First-principles data

Calculations on the ligand transfer O* + Htfac → O-H* + tfac* (tfac = trifluoroacetylacetonate), which hands tfac to a top Zn atom (originally bonded to 3 O) on clean wurtzite ZnO(10-10) surface (1.34 nm² supercell) with r2SCAN+rVV10 (remark: not checked against measurements) yield an adsorption energy before reaction (negative if bound) of -1.47 eV, a reaction energy relative to the separated reactants of -2.16 eV and a reaction energy (from the separated reactants to the product, in the surface's lowest form found) of -2.49 eV.

With r2SCAN meta-GGA, we obtain for a Ga atom (bonded to 4 O; 3.74 Å from the defect) at an O vacancy (charge 0; the missing O was bonded to 3 Ga; nearest metals Ga at 1.5 Å, Ga at 1.6 Å, Ga at 2.2 Å, Ga at 3.4 Å and Ga at 3.7 Å) in amorphous Ga-Zn oxide (Ga:Zn = 5:1) (remark: such values missed their lab check; a learned potential made the glass; the sign means little, as η is near 1) a ⁷¹Ga NMR quadrupolar coupling parameter C_Q of 23.2 MHz and an asymmetry ηQ of the quadrupole coupling tensor of 1.

With ωB97M-V//ωB97X-D3(BJ), we obtain for the reactant complex of the gas-phase reaction Hf(CH3O)3Cp + cyclo[OSiH2OSiH2OSiH2] → Hf(OSiH2OSiH2OSiH2OCH3)(CH3O)2Cp (singlet; second reactant: a molecular model of a siloxane ring of three Si; surface modeled: silica) (remark: not checked against measurements) an enthalpy minus the summed enthalpies of the isolated reactants, all at 298 K of -63.5 kJ/mol.

With HSE06 ΔSCF on r2SCAN geometries, we obtain for Cl at the C position (Cl_C) in 4H-silicon carbide (4H polytype, charge -1, on the C site with 4 Si at 1.88 to 1.90 Å, atom: Si with 3 C at 1.85 Å and 3 Si at 2.48 Å, 2.6 Å from the defect) (remark: such values missed their lab check; the frozen core may make Si's shifts 10 to 20% too large) a Si 2p XPS chemical shift vs. the equivalent site in the defect-free crystal of -1.49 eV and a Si 2p BE shift referenced to the mean over Si sites in the pristine host of -1.47 eV.

With ωB97X-D3(BJ), we obtain for the product complex of the gas-phase reaction MoOF4 + HOSiH2OSiH2OH → MoO(OSiH2OSiH2OH)F3 + HF (singlet; second reactant: a molecular model of a pair of neighbouring silanols; surface modeled: silica) a Mo-F internuclear distance for the bond broken in going from reactants to products of 2.45 Å, a Mayer bond order (MBO) of the Mo–F bond cleaved during the reaction of 0.24, a H-O internuclear distance for the bond broken in going from reactants to products of 3.07 Å, a Mayer bond order (MBO) of the H–O bond cleaved during the reaction of 0.00, a molybdenum–oxygen distance for the bond that the reaction forms of 1.85 Å and a Mayer bond order of the Mo–O bond formed in the reaction of 0.95.

Calculations on the gas-phase reaction TeHMe → TeH + Me with PBE0-D3(BJ) yield a reactant Te-C distance to the leaving group of 2.141 Å, a total Wiberg-Mayer bond index to the leaving ligand of 1.01, a relaxed bond force constant k_relaxed for the bond that dissociates of 218 N/m, a q_Bader(LG), reactant (LG = leaving group) of -0.18 e and a non-ZPE-corrected dissociation energy to fragments in their unrelaxed geometries of 285 kJ/mol.

With rev-vdW-DF2, we obtain for one Pt atom on a free-standing 1H-TaS2 sheet with an isolated Ta vacancy (remark: the same calculation in r2SCAN+rVV10 missed its lab check) an E_bind at the most favourable binding site, free-atom reference, positive when bound of 8.90 eV, an ETS (through-sheet penetration, free atom = 0) of -8.49 eV, an energy change on moving one Pt atom from the bulk to its most stable site of -2.99 eV, an energy of the penetration transition state referenced to bulk Pt of -2.59 eV, a relative energy of the deepest site (zero: adatom on pristine sheet) of -4.86 eV and an ETS for penetration vs. adatom on the pristine sheet of -4.45 eV.

With ωB97M-V//ωB97X-D3(BJ), we obtain for the gas-phase dissociation HfMe(OMe)⁺ → HfMe⁺ + OCH3 (remark: not checked against measurements; spin-contaminated) a 0 K dissociation energy of 5.21 eV.

With optB88-vdW//rev-vdW-DF2, we obtain for CH3CHC(O)CHCHCHC* → CH3CHC(O)CCHCHC* + H* on Ir(111) (remark: the same calculation in rev-vdW-DF2 missed its lab check) a transition-state energy relative to the adsorbed reactant of 0.87 eV.

With HSE06-D3(BJ)//r2SCAN+rVV10, we obtain for a neutral Sn atom on C's site in H-covered diamond(111) (cell area 0.88 nm²) (remark: includes a rearrangement of the surface; its k-points omit Γ, so the gap may be too wide) a theoretical gap of the thin slab with its surface states (with Sn in the third atomic layer) of 2.93 eV, a highest occupied level of the slab (with Sn in the third atomic layer, relative to vacuum) of -3.61 eV, a lowest unoccupied level of the slab (with Sn in the third atomic layer, relative to vacuum) of -0.69 eV, a theoretical gap of the thin slab with its surface states (with Sn in the fourth atomic layer) of 2.94 eV, a highest occupied level of the slab (with Sn in the fourth atomic layer, relative to vacuum) of -3.68 eV and a lowest unoccupied level of the slab (with Sn in the fourth atomic layer, relative to vacuum) of -0.74 eV.

With HSE06 hybrid DFT, we obtain for interstitial Au in monoclinic HfO2 (space group P21/c) (net spin 0 μB at charge +1 and 1 μB at charge 0) (remark: one charge is never the lowest (negative U)) a charge-state transition level (+/0) referenced to the VBM of 4.10 eV and a charge-state transition level (+/0) under the CBM of 1.62 eV.

With RPBE//rev-vdW-DF2, we obtain for the reaction cyclo[C(C)CCHCHCH]* → cyclo[CCCHCHCH]* + C* on Al/Ni-terminated NiAl(110) (remark: not checked against measurements) a reaction energy for separately adsorbed reactants and products of 0.09 eV.

Calculations on the reaction O-H* + Ru(tmm)(CO)3 → O-Ru(CO)3(tmm·H)* (Ru(tmm)(CO)3 = tricarbonyl(trimethylenemethane)ruthenium) at a full inhibitor layer of butylphosphonic acid (bound by BuPO3H2 + OH* → PC4H10O3* + H2O; 4.5 per nm²), less one molecule per cell, on hydroxylated m-ZrO2(-111), bridging OH coverage 4.5 nm⁻² (surface cell area 1.33 nm², p = 10 Pa) with transition-state theory on ωB97M-V//r2SCAN+rVV10 (remark: not checked against measurements; a higher saddle may lie on the way; from a constrained structure, not a true saddle; the reference layer relaxed to a lower form; the true top may be higher; with estimated vibrations) yield a decadic logarithm of the rate coefficient in s⁻¹ for reaction out of the adsorbed state at 250 °C of -18.9.

With LAK + Boltzmann transport with a constant relaxation time, we obtain for orthorhombic TaRhSi (space group Pnma) (r2SCAN cell and atomic positions, with c > a > b) (remark: the same calculation in r2SCAN missed its lab check on Hall coefficients for a constant mean free path; the mean Hall coefficient's sign depends on the scattering that is assumed) an initial slope dρ_H/dB of the ordinary Hall resistivity for B ∥ a at 295 K (negative if electron-like) of -9.85 ×10⁻¹⁰ m³/C, an initial slope dρ_H/dB of the ordinary Hall resistivity for B ∥ b at 295 K (negative if electron-like) of 2.89 ×10⁻¹⁰ m³/C, an ordinary part of the weak-field Hall coefficient at 295 K for H//c (RH < 0 if electron-like) of -27.9 ×10⁻¹⁰ m³/C and a direction-averaged ordinary low-field Hall coefficient RH at 295 K (negative for electrons) of -11.6 ×10⁻¹⁰ m³/C.

Calculations on an In atom (bonded to 5 O at 2.08 to 2.20 Å) in amorphous InGaZnO4 with a low mass density of 4.75 g cm⁻³ (sample 8, generated by quenching, no defect introduced) with r2SCAN meta-GGA (remark: such values missed their lab check, which had only other elements; a learned potential made the glass; the sign means little, as η is near 1) yield a quadrupole coupling constant C_Q of ¹¹⁵In of 127 MHz and an asymmetry ηQ of the quadrupole coupling tensor of 0.99.

With LAK on r2SCAN geometries, we obtain for an O atom (bonded to 1 Ga and 2 Zn; 3.30 Å from the defect) at an O vacancy (charge 0; the missing O was bonded to 2 In and 2 Zn; nearest metals In at 1.8 Å, In at 2.2 Å, Zn at 2.4 Å, Zn at 3.0 Å and Zn at 3.4 Å) in a-InGaZnO (In:Ga:Zn = 1:1:4) (remark: such values missed their lab check; a learned potential made the glass; it may ionize in a larger cell) a ¹⁷O QCC (C_Q) of 2.63 MHz.